Computed values

Within HISS, the (001) surface of MoSi2 (space group Pnma) (4.2 Å film) is found to have an E_vac − E_F of 3.87 eV. In the lab, MoSi2 (I4/mmm) shows a work function of 4.5 eV.
The (0 1 0) surface of orthorhombic RhZrAs (space group Pnma) (3.9 Å film) was studied in HSE06, where its E_vac − E_F equals 4.09 eV.
Within PBEsol, the (100) surface of Ag8As (space group I4/mmm) (4.3 Å film) is found to have an E_vac − E_F of 4.12 eV.
Within HSE06, the (1 0 0) surface of monoclinic Al9TaTi2 (space group C2/m) (13.7 Å film) is found to have an E_vac − E_F of 4.32 eV.